r2SCAN run on La2ScFeO6 (#187) finished: conduction-band effective mass = 0.74 m0